Computed values

r2SCAN predicts that Lu2CdS4 in Fd-3m (-0.8% biaxial strain in the (001) plane) has a ρ of 5.809 g/cc, an average nearest-neighbor distance ⟨d_NN⟩ of 2.585 Å, a minimum first-shell distance around Lu of 2.674 Å, a maximum first-shell Lu–neighbour separation r_max of 2.683 Å and a relative change in the (001) interplanar spacing of 1.009 %. In experiments on unstrained Lu2CdS4 (spinel, Fd-3m), the density is 5.85 g/cm³.

r2SCAN gives InGaSe3 in R32 a ρ of 5.911 g/cc, an average nearest-neighbor distance ⟨d_NN⟩ of 2.622 Å, a unit-cell edge length a of 6.733 Å, a c of 18.10 Å and a ⟨d⟩ from the Se site to its 4 NNs of 2.693 Å.